Q: What does harmonic transition-state theory on rev-vdW-DF2 give for the step SiIOH* → OH* + SiI* on the tetragonal polymorph of MoSi2, (110) facet, Mo/Si-terminated (remark: this method missed its lab check on barriers)?
A: The log10 k_fwd (s⁻¹) at 200 °C is 2.4, the log10 k_fwd (s⁻¹) at 300 °C is 4.1, the log10 k_fwd (s⁻¹) at 400 °C is 5.3 and the common logarithm of the rate constant of the back reaction in s⁻¹ per site, at 300 °C and unit coverages is 6.7.

Task: estimate the harmonic transition-state theory on r2SCAN+rVV10//rev-vdW-DF2 result for SiHCl3* → SiHCl2* + Cl* on the Si-terminated CoSi2(111) surface with 3.4 acac/nm² preadsorbed (1.49 nm² cell, acac: acetylacetonate) (remark: the same calculation in rev-vdW-DF2 missed its lab check on clean surfaces' barriers; the layer rearranges into a lower form than its reference; the layer has a lower arrangement that the search missed; the barrier may be too high, as the path starts above the reactants' lowest state; counts from the reactant's rearranged layer; the top may be too high, as its layer is in a higher form than the reactant's; the barrier may be too low, as DFT didn't follow the whole path).
Answer: log10 k_fwd (s⁻¹) at 200 °C -9.8, log10 k_fwd (s⁻¹) at 300 °C -5.8 and log10 k_fwd (s⁻¹) at 400 °C -3.0

Task: estimate the harmonic transition-state theory on rev-vdW-DF2 result for the reaction ScCp3* → ScCp2* + (Cp)* on Al/Sc-terminated Al3Sc(111) precovered with 6.9 CH3 per nm² (slab cell with a surface area of 2.03 nm²) (remark: this method missed its lab check on clean surfaces' barriers; the surface itself rearranges; the layer rearranges into a higher form than its reference, and a lower one may exist; only an estimate, as no saddle converged; may be too fast, as any rise to the separated fragments isn't counted).
Answer: log10 k_fwd (s⁻¹) at 200 °C 3.6, log10 k_fwd (s⁻¹) at 300 °C 5.0 and log10 k_fwd (s⁻¹) at 400 °C 6.0

Task: estimate the harmonic transition-state theory on RPBE//rev-vdW-DF2 result for CHCCHCC* → CHCC* + CHC* on O-precovered (6.6 nm⁻²) Al/Co-terminated CoAl(110) (slab cell with a surface area of 0.91 nm²) (remark: the layer rearranges into a higher form than its reference, and a lower one may exist; the barrier may be far too high, as the top wasn't joined to the reactant; no saddle, as the path falls straight to the products).
Answer: log10 k_fwd (s⁻¹) at 200 °C 0.7, log10 k_fwd (s⁻¹) at 300 °C 3.0, log10 k_fwd (s⁻¹) at 400 °C 4.7 and common logarithm of the rate constant of the back reaction in s⁻¹ per site, at 300 °C and unit coverages -2.8

Task: estimate the harmonic transition-state theory on r2SCAN+rVV10//rev-vdW-DF2 result for the surface reaction Ir(CH2CHCH)(CO)3_ads → Ir(CO)3_ads + CH2CHCH_ads over Ir(211) (remark: the same calculation in rev-vdW-DF2 missed its lab check on barriers).
Answer: log10 k_fwd (s⁻¹) at 200 °C 10.1, log10 k_fwd (s⁻¹) at 300 °C 10.6, log10 k_fwd (s⁻¹) at 400 °C 10.9 and common logarithm of the rate constant of the back reaction in s⁻¹ per site, at 300 °C and unit coverages -4.4

Q: What does harmonic transition-state theory on RPBE//rev-vdW-DF2 give for the reaction Al(C2H5)(CH3O)* → Al(CH3O)* + C2H5* on Al-terminated D023-ZrAl3(110)?
A: The log10 k_fwd (s⁻¹) at 200 °C is 2.7, the log10 k_fwd (s⁻¹) at 300 °C is 4.3, the log10 k_fwd (s⁻¹) at 400 °C is 5.4 and the common logarithm of the rate constant of the back reaction in s⁻¹ per site, at 300 °C and unit coverages is 10.8.

Q: What does harmonic transition-state theory on rev-vdW-DF2 give for the reaction AlH(acac)* → Al(acac)* + H* on Al/Cu-terminated η2-CuAl(001) (axes b < c < a) (acac: acetylacetonate) (remark: this method missed its lab check on barriers)?
A: The log10 k_fwd (s⁻¹) at 200 °C is 1.7, the log10 k_fwd (s⁻¹) at 300 °C is 3.7, the log10 k_fwd (s⁻¹) at 400 °C is 5.2 and the common logarithm of the rate constant of the back reaction in s⁻¹ per site, at 300 °C and unit coverages is 8.2.

Q: What does harmonic transition-state theory on r2SCAN+rVV10//rev-vdW-DF2 give for the reaction CuCl* → Cu* + Cl* on Al-terminated θ-CuAl2(001) precovered with 5.5 Cu per nm² (1.46 nm² cell) (remark: the same calculation in rev-vdW-DF2 missed its lab check on clean surfaces' barriers; an adsorbed state may be short-lived; the layer has a lower arrangement that the search missed; the surface itself rearranges; the layer rearranges into a lower form than its reference; a lower path, on which other bonds change too, may exist)?
A: The log10 k_fwd (s⁻¹) at 200 °C is 9.1, the log10 k_fwd (s⁻¹) at 300 °C is 9.7 and the log10 k_fwd (s⁻¹) at 400 °C is 10.1.

Task: estimate the harmonic transition-state theory on r2SCAN+rVV10//rev-vdW-DF2 result for the formation of acac* and O* from CH3C(O)2CHC(CH3)O* on the (100) surface of Rh (acac: acetylacetonate) (remark: the same calculation in rev-vdW-DF2 missed its lab check on barriers).
Answer: log10 k_fwd (s⁻¹) at 200 °C 9.5, log10 k_fwd (s⁻¹) at 300 °C 10.1, log10 k_fwd (s⁻¹) at 400 °C 10.5 and common logarithm of the rate constant of the back reaction in s⁻¹ per site, at 300 °C and unit coverages 3.6

Task: estimate the harmonic transition-state theory on optB88-vdW//rev-vdW-DF2 result for the reaction CH3OH* → CH3* + OH* on Ru(0001) precovered with 3.1 Me-amd per nm² (1.59 nm² cell, Me-amd: N,N'-dimethylacetamidinate) (remark: the same calculation in rev-vdW-DF2 missed its lab check on clean surfaces' barriers; the barrier may be too low, as DFT didn't follow the whole path).
Answer: log10 k_fwd (s⁻¹) at 200 °C -2.3, log10 k_fwd (s⁻¹) at 300 °C 0.2, log10 k_fwd (s⁻¹) at 400 °C 2.0, common logarithm of the rate constant of the back reaction in s⁻¹ per site, at 300 °C and unit coverages -3.4 and base-10 logarithm of the reaction probability per incident gas molecule at 300 °C, if not blocked by the layer -12.0

Task: estimate the harmonic transition-state theory on RPBE//rev-vdW-DF2 result for CHCCCH* → CHCCC* + H* on Al/Ru-terminated RuAl(110).
Answer: log10 k_fwd (s⁻¹) at 200 °C 4.8, log10 k_fwd (s⁻¹) at 300 °C 6.3, log10 k_fwd (s⁻¹) at 400 °C 7.4, common logarithm of the rate constant of the back reaction in s⁻¹ per site, at 300 °C and unit coverages 7.3 and log10 of the reaction probability per gas-surface collision at 300 °C 0.0

Q: What does harmonic transition-state theory on rev-vdW-DF2 give for the reaction CCHCHCO* → CHCHC* + CO* on Pt(111) (remark: this method missed its lab check on barriers)?
A: The log10 k_fwd (s⁻¹) at 200 °C is 4.9, the log10 k_fwd (s⁻¹) at 300 °C is 6.4, the log10 k_fwd (s⁻¹) at 400 °C is 7.4 and the common logarithm of the rate constant of the back reaction in s⁻¹ per site, at 300 °C and unit coverages is 1.9.